First-principles data

According to r²SCAN+rVV10, Al2CS (I-42d) has a calculated bandgap energy of 2.0 eV.

At the HSE06 level, Hf2GaC (P6_3/mmc) shows a calculated bandgap energy of 0.0 eV.